Calculated properties

* TiO₂ crystallized in the anatase phase, (100) film at -1% biaxial strain, space group Imma, the ideal anatase cell's axes: DFT (PBEsol) (remark: not checked against measurements) lattice parameter a 3.802 Å, b 3.732 Å, lattice parameter c 9.457 Å, volume per f.u. 33.55 Å^3
* wurtzite GaN with 8.33% La on the cation sublattice, (0001) film at -3% biaxial strain, one quasi-random Ga44La4N48 cell: DFT-LDA (remark: not checked against measurements) lattice parameter a 3.126 Å, lattice constant c 5.312 Å